{"formula": "Sn2SSe", "sg": "Amm2", "case": "sheet, 3 layers", "xc": "HSE06@PBE", "remark": "doubtful", "electron affinity χ [eV]": 3.51}
{"formula": "ordered Sn0.5Ge0.5(010) surface", "sg": "P21/m", "case": "6.6 Å thick hydrogen-passivated film", "xc": "r²SCAN", "electron affinity χ [eV]": 3.72}
{"formula": "Y2GeI2", "sg": "R-3m", "case": "isolated sheet, number of layers: 3", "xc": "LDA", "electron affinity χ [eV]": 4.67}
{"formula": "LuN", "sg": "Fm-3m", "case": "(001) surface, 11.8 Å film", "xc": "r²SCAN", "electron affinity χ [eV]": 2.85}
{"formula": "CdO", "sg": "F-43m", "case": "(110) surface, 5.5 Å film", "xc": "r2SCAN+D4", "electron affinity χ [eV]": 4.63}
{"formula": "ordered GaP0.4As0.6(100) surface", "sg": "Imm2", "case": "3.9 Å thick film", "xc": "r²SCAN", "electron affinity χ [eV]": 3.59}
{"formula": "MnNiCl4", "case": "isolated sheet", "xc": "r²SCAN", "electron affinity χ [eV]": 4.97}
{"formula": "InTe", "case": "isolated sheet", "xc": "PBE+D3(BJ)", "electron affinity χ [eV]": 3.91}
{"formula": "Bi3SbTeSe5", "case": "isolated sheet", "xc": "LDA", "electron affinity χ [eV]": 5.07}
{"formula": "Hf3SSe5", "sg": "Cm", "case": "isolated sheet, number of layers: 3", "xc": "PBE+D3(BJ)", "electron affinity χ [eV]": 5.06}
{"formula": "Sc3InN4", "sg": "I4/mmm", "case": "(100) surface, 4.5 Å film", "xc": "r²SCAN", "electron affinity χ [eV]": 2.39}
{"formula": "fluorite SrF2(110) surface", "sg": "Fm-3m", "case": "12.0 Å thick film", "xc": "HSE06@PBE", "electron affinity χ [eV]": 0.74}
{"formula": "CaO", "case": "slab model of the (001) surface, about 14 Å thick, with magnesium in place of the outermost calcium", "xc": "HSE06", "electron affinity χ [eV]": 2.26}
{"formula": "WTe2", "case": "isolated sheet", "xc": "PBE", "electron affinity χ [eV]": 3.63}
{"formula": "SnGeSi(100) surface", "sg": "Ima2", "case": "6.2 Å thick hydrogen-passivated film", "xc": "RPBE", "electron affinity χ [eV]": 3.29}
{"formula": "ordered In0.5Ga0.5Te(11-20) surface", "sg": "R-3m", "case": "4.2 Å thick film", "xc": "RPBE", "electron affinity χ [eV]": 4.34}
{"formula": "Bi2SSeTe", "sg": "R3m", "case": "isolated sheet, number of layers: 2", "xc": "HSE06@PBE", "remark": "doubtful", "electron affinity χ [eV]": 5.15}
{"formula": "AuAlC2N4(010) surface", "sg": "C2/m", "case": "4.8 Å thick film", "xc": "PBE", "electron affinity χ [eV]": 3.20}
{"formula": "In2Ga4SeS5", "case": "neutral S-site vacancy (site 1 of 5) in a sheet, periodic cell with 36 atoms", "xc": "r²SCAN", "remark": "doubtful", "electron affinity χ [eV]": 4.71}
{"formula": "rocksalt CsCl(001) surface", "case": "6.9 Å thick film", "xc": "PBEsol", "electron affinity χ [eV]": 1.07}
{"formula": "Ta2O5", "sg": "Cmmm", "case": "(010) surface, 6.5 Å film", "xc": "RPBE", "electron affinity χ [eV]": 3.43, "lab value": "Ta2O5 (phase not stated): electron affinity 3.3 eV"}
{"formula": "Cd2ZnSSe2(100) surface", "sg": "I-4m2", "case": "4.2 Å thick film", "xc": "PBE", "electron affinity χ [eV]": 3.77}
{"formula": "wurtzite AlN(11-20) surface", "sg": "P63mc", "case": "4.7 Å thick film", "xc": "HSE06@PBE", "electron affinity χ [eV]": 3.01, "lab value": "AlN (wurtzite, P63mc): electron affinity 1.9 eV (298 K)"}
{"formula": "ordered Sc0.5Al0.5N(11-20) surface", "sg": "R3m", "case": "8.1 Å thick film", "xc": "vdW-DF-cx", "electron affinity χ [eV]": 2.03}